Simulation summary

At the DFT-r2SCAN level, La5Cu4AuAl15 (I4mm) shows a K0 of 87 GPa. According to DFT-r2SCAN, SnAg3Ba4 (Pmm2, no. 25) has a K0 of 24 GPa. According to DFT-r2SCAN, CaIrF6 (R-3) has a K0 of 15 GPa. At the DFT-r2SCAN level, Mg4Sc5 (I4/mmm, no. 139) shows a K0 of 48 GPa. According to DFT-r2SCAN, Zn2Ca2GeSi (P-6m2, no. 187) has a K0 of 58 GPa. According to DFT-r2SCAN, Zn2CaBa3 (P4mm, no. 99) has a K0 of 16 GPa. At the DFT-r2SCAN level, Ru2YGeP (I4mm, no. 107) shows a K0 of 162 GPa. At the r²SCAN+rVV10 level, Cr4GaCuTe8 (F-43m, no. 216) shows a K0 of 61 GPa. At the DFT-r2SCAN level, GaHfSi (Cmcm, no. 63) shows a K0 of 126 GPa. At the DFT-r2SCAN level, ZrCu2Te2S (C2/m, no. 12) shows a K0 of 40 GPa. According to r²SCAN+rVV10, BeHgTe2 (P-4m2, no. 115) has a K0 of 51 GPa. At the DFT-r2SCAN level, Mn11Ge8 (Pnma, no. 62) shows a K0 of 80 GPa.